First-principles data

At the DFT-r2SCAN level, CoPdNiSi6 (space group P3m1) shows an average DOS within approximately ±0.2 eV of the Fermi level of 0.168 states/eV per atom. At the DFT-PBEsol level, lead metavanadate (space group P-31m) (on the lattice of CaV2O6) shows an average DOS within approximately ±0.2 eV of the Fermi level of 0.195 states/eV per atom. At the HSE03 level, Ni2CuTi5 (space group Imm2) (on the lattice of Ni2CuAl5) shows an average DOS within approximately ±0.2 eV of the Fermi level of 0.802 states/eV per atom. At the DFT-HSE06 level, Al2Ti2HfN5 (space group R-3m) shows an average DOS within approximately ±0.2 eV of the Fermi level of 0.192 states/eV per atom.